[DFT-r2SCAN] B2Ti [P6/mmm], Mg interstitial migration (remark: not checked against measurements; may not be converged with the cell's size): solution energy at the highest saddle point, relative to bulk Mg = 12.56 eV
[DFT-r2SCAN] Ta [P4_2/mnm], Rh interstitial migration (remark: not checked against measurements): solution energy at the highest saddle point, relative to bulk Rh = 3.04 eV
[DFT-r2SCAN] B2Hf [P6/mmm], Ni interstitial migration (remark: not checked against measurements; may not be converged with the cell's size): solution energy at the highest saddle point, relative to bulk Ni = 8.10 eV
[RPBE on r²SCAN geometries] Ti [P6_3/mmc], Fe interstitial migration (remark: not checked against measurements): solution energy at the highest saddle point, relative to bulk Fe = 1.30 eV